Compound & Space group & Case & Method & Remark & me* [m_0] \\
\hline
HfSi3C4 & P3m1 & at 1.5 GPa & DFT-PBE & - & 0.45 \\
ScBa2TaO6 & Pmm2 & - & DFT-PBEsol & doubtful & 0.61 \\
BaCdAsF & P4/nmm & - & DFT-PBE & - & 0.24 \\
GeSi2 & Cm & uniaxial [001] strain of +1.5% & DFT (LDA) & - & 0.28 \\
KLaHf2O6 & Fm-3m & - & DFT-PBE & doubtful & 3.67 \\
Bi2S3 & - & ultrathin sheet & DFT-r2SCAN & - & 0.27 \\
SnPtS4 & Imma & - & DFT-PBEsol & - & 0.44 \\
AgLi3Se2 & R-3m & - & DFT-PBE & doubtful & 0.19 \\